* CaSO4 (Cmcm): HSE06+BSE binding energy of the first direct exciton 1.133 eV, lowest optically allowed excitonic transition energy 6.443 eV, refractive index at λ = 589 nm from the Bethe–Salpeter equation 1.655; vs experimental value: refractive index = 1.575 (anhydrite, at 589 nm, single listed index)
* K2HSCl (P21/m): HSE06+BSE binding energy of the first direct exciton 1.198 eV, lowest optically allowed excitonic transition energy 3.460 eV, refractive index at λ = 589 nm from the Bethe–Salpeter equation 1.814
* LiLa2C3O9F (P-6m2, No. 187): HSE06+BSE (remark: doubtful) binding energy of the first direct exciton 1.384 eV, refractive index at λ = 589 nm from the Bethe–Salpeter equation 1.778
* GaBr2I (C2/m, No. 12): HSE06+BSE binding energy of the first direct exciton 1.489 eV, lowest optically allowed excitonic transition energy 2.980 eV
* Sr2K2AsPO8 (Amm2): HSE06+BSE binding energy of the first direct exciton 1.474 eV, refractive index at λ = 589 nm from the Bethe–Salpeter equation 1.711
* RbAgSnCl6 (P312, No. 149), lattice parameters set to CsAgSnCl6 values: HSE06+BSE binding energy of the first direct exciton 1.581 eV
* MgAl2B2O7 (R32): HSE06+BSE binding energy of the first direct exciton 1.146 eV, lowest optically allowed excitonic transition energy 5.388 eV, refractive index at λ = 589 nm from the Bethe–Salpeter equation 1.649
* SbNO (Cc, No. 9): G0W0+BSE binding energy of the first direct exciton 0.713 eV, lowest optically allowed excitonic transition energy 2.725 eV, refractive index at λ = 589 nm from the Bethe–Salpeter equation 2.185